r2SCAN gives HfW2CN2 in P3m1 (at 2 GPa) a density of electronic states g(E) within roughly 0.4 eV on either side of the Fermi level of 0.430 states/eV per atom. PBEsol gives HfPb5C3Ge3 in P3m1 (at 2 GPa) a density of electronic states g(E) within roughly 0.4 eV on either side of the Fermi level of 0.462 states/eV per atom. optB88-vdW gives SrMg$_{2}$ in Fd$\bar{3}$m a density of electronic states g(E) within roughly 0.4 eV on either side of the Fermi level of 0.756 states/eV per atom. LDA predicts that Fe3SSe2 in P-6m2 has a density of electronic states g(E) within roughly 0.4 eV on either side of the Fermi level of 1.188 states/eV per atom, a spin polarization near the Fermi level of -44.92 % and a largest on-site spin moment of 2.644 μ_B. PBE gives MgNi2O4 in Fddd (remark: not the ground state) a density of electronic states g(E) within roughly 0.4 eV on either side of the Fermi level of 0.432 states/eV per atom and a largest on-site spin moment of 0.739 μ_B. LDA gives CoGa$_{4}$ in Im$\bar{3}$m a density of electronic states g(E) within roughly 0.4 eV on either side of the Fermi level of 0.702 states/eV per atom and a max. Γ phonon freq. (computed cell) of 326.8 cm^-1. vdW-DF-cx gives WSnS$_{4}$ in P$\bar{3}$m1 (constrained to the WReS$_{4}$ lattice) a density of electronic states g(E) within roughly 0.4 eV on either side of the Fermi level of 0.326 states/eV per atom. LDA predicts that KCo$_{2}$Zn$_{9}$ in P6/mmm (at p = 9 GPa) has a density of electronic states g(E) within roughly 0.4 eV on either side of the Fermi level of 0.655 states/eV per atom. r2SCAN gives Cr$_{3}$MoO$_{12}$ in Pmm2 a density of electronic states g(E) within roughly 0.4 eV on either side of the Fermi level of 0.176 states/eV per atom. PBE predicts that Sc$_{3}$Fe$_{2}$Si$_{3}$ in Cmcm has a density of electronic states g(E) within roughly 0.4 eV on either side of the Fermi level of 0.624 states/eV per atom. r2SCAN gives Ru$_{4}$Pt$_{2}$NiAl$_{7}$ in P4mm ([110] axis strained uniaxially by -2.4%) a density of electronic states g(E) within roughly 0.4 eV on either side of the Fermi level of 0.418 states/eV per atom, an elastic strain energy of 7.667 meV/atom and a tension-positive uniaxial stress of -7.719 GPa. PBE gives Co$_{2}$Si in Pnma (moments aligned ferromagnetically) a density of electronic states g(E) within roughly 0.4 eV on either side of the Fermi level of 0.981 states/eV per atom, a spin polarization near the Fermi level of -7.72 % and a largest on-site spin moment of 0.400 μ_B. LDA gives L10 NiPt in P4/mmm (non-spin-polarized) a density of electronic states g(E) within roughly 0.4 eV on either side of the Fermi level of 1.713 states/eV per atom. PBE+D3(BJ) gives In$_{3}$Cu$_{5}$O$_{4}$ in C2/m (remark: doubtful: the average over energy may be far from the value at the Fermi level itself, and can even change the other way) a density of electronic states g(E) within roughly 0.4 eV on either side of the Fermi level of 0.177 states/eV per atom. PBEsol gives W6Cr7 in R-3m (remark: doubtful: the average over energy may be far from the value at the Fermi level itself, and can even change the other way) a density of electronic states g(E) within roughly 0.4 eV on either side of the Fermi level of 1.069 states/eV per atom. LAK predicts that Nb$_{3}$AsP$_{2}$ in Cm (42% unlike-species pairs, Cm ordering) has a density of electronic states g(E) within roughly 0.4 eV on either side of the Fermi level of 0.215 states/eV per atom. LAK gives wurtzite MnO (non-spin-polarized) a density of electronic states g(E) within roughly 0.4 eV on either side of the Fermi level of 0.634 states/eV per atom. WC predicts that MgCdCu2O4 in Pm (Pm order with 62% unlike pairs) (remark: doubtful) has a density of electronic states g(E) within roughly 0.4 eV on either side of the Fermi level of 0.701 states/eV per atom. PBE gives CuCo in P$\bar{3}$m1 (constrained to the RhCo lattice) a density of electronic states g(E) within roughly 0.4 eV on either side of the Fermi level of 0.739 states/eV per atom and a largest on-site spin moment of 1.772 μ_B. r2SCAN+rVV10 predicts that WTe$_{2}$ in Pmn2$_{1}$ ([010] axis strained uniaxially by +2%) has a density of electronic states g(E) within roughly 0.4 eV on either side of the Fermi level of 0.252 states/eV per atom. LDA gives GeBiGa3Te7 in P3m1 a density of electronic states g(E) within roughly 0.4 eV on either side of the Fermi level of 0.413 states/eV per atom. PBE predicts that Li$_{3}$SbTe$_{4}$ in Pmm2 has a density of electronic states g(E) within roughly 0.4 eV on either side of the Fermi level of 0.416 states/eV per atom and an energy relative to the I$\bar{4}$2m ordering of 91.46 meV/atom. optB86b-vdW gives half-Heusler LuPtBi a density of electronic states g(E) within roughly 0.4 eV on either side of the Fermi level of 0.091 states/eV per atom. LDA gives C36 NbCo$_{2}$ (at p = 10 GPa) a density of electronic states g(E) within roughly 0.4 eV on either side of the Fermi level of 1.439 states/eV per atom.